r²SCAN predicts that monoclinic Sr₂Au₄ZnAgAl₄ in C2/m (P = 0.5 GPa) has a cell parameter a of 16.77 Å, a lattice constant b of 4.395 Å, a lattice constant c of 7.609 Å, a theoretical density of 8.264 g/cc, an average nearest-neighbor distance of 2.722 Å and a shortest Al nearest-neighbour distance of 2.532 Å.
r²SCAN predicts that trigonal MgLaCuP₂ in P3m1 (-1.6% isotropic strain within the (11-20) plane) has a cell parameter a of 4.109 Å, a lattice constant c of 6.812 Å, a theoretical density of 4.750 g/cc, an average nearest-neighbor distance of 2.549 Å, a shortest Cu nearest-neighbour distance of 2.450 Å and a longest Cu bond length in the first coordination shell of 2.558 Å.
PBEsol predicts that orthorhombic SrCu₂O₃ in Pmmn has a cell parameter a of 3.911 Å, a lattice constant b of 11.42 Å, a lattice constant c of 3.494 Å, a theoretical density of 5.590 g/cc, an average nearest-neighbor distance of 2.006 Å and a shortest Sr nearest-neighbour distance of 2.611 Å.
r²SCAN gives SrCaAl2Si2O8F2 in C2 (-2.25% biaxial strain in the (010) plane) a cell parameter a of 6.363 Å, a lattice constant b of 8.694 Å, a lattice constant c of 6.809 Å, a theoretical density of 3.912 g/cc, an average nearest-neighbor distance of 1.764 Å and a shortest Sr nearest-neighbour distance of 2.396 Å.